Simulation summary

According to MACE-MPA-0 (machine-learned potential), a (001) slab of Sm2S3 (samarium(III) sulfide) in Pnma, No. 62 (7.5 Å slab) has a surface energy of 0.34 J/m2.

At the DFT (PBEsol) level, Cu2Fe2Co2Sn3Ge in Pmm2 shows an energy of mixing from CuFeCoGe2 and CuFeCoSn2 in the Pmma structure of 19.11 meV/atom, a Poisson's ratio (Hill average) of 0.279, a longitudinal speed of sound in a polycrystal of 5.101 km/s, a transverse speed of sound in a polycrystal of 2.823 km/s and an elastic Debye temperature of 384.8 K.

At the DFT-LDA level, the (001) Ag2Cu5 surface in I4/mmm, No. 139 (11.9 Å slab) (remark: doubtful: it includes the strain energy of another functional's geometry) shows a surface energy of 1.24 J/m2.

At the r2SCAN meta-GGA level, the (11-20) CrMo2CN2 surface in P-6m2, No. 187 (5.6 Å slab) shows a surface energy of 2.73 J/m2.

According to DFT (PBEsol), MgCd2ZnO4 in C2/m (remark: without LO-TO splitting) has a highest zone-center phonon of 482 cm-1.

According to r2SCAN meta-GGA, Bi_Sn (site 1 of 2) in Si3Ge2Sn in Pmm2, No. 25 (on 1 of 4 sublattice sites) has a lattice constant a of 4.028 Å, a lattice constant b of 4.041 Å, a lattice constant c of 17.26 Å, a mean distance from the doped site to its 4 nearest neighbours of 2.705 Å and a change in volume per atom of 0.986 %.

According to MN12-SX, Ba2LaTaO6 in R-3 has a theoretical widest gap near the Fermi level of 5.297 eV and a theoretical gap between filled and empty levels of 5.297 eV.

At the DFT (PBEsol) level, Ti2PtNi2 in P4/mbm, No. 127 (remark: without LO-TO splitting) shows a highest zone-center phonon of 324 cm-1.

At the DFT (PBEsol) level, BaIrP in P2_13, No. 198 shows a density of states within about 0.4 eV of the Fermi level of 0.308 states/eV per atom.

According to DFT-LDA, K4NaLiB2P4 in Cm, No. 8 has a formation energy of -0.43 eV/atom.

According to r2SCAN+D3(BJ), ErSCl in Pmmn, No. 59 has a largest spin moment on one atom of 2.878 μB.

According to PET-OMat-S (machine-learned potential), Pd2CuAl3 in P-3m1, No. 164 has a bulk modulus of 138 GPa.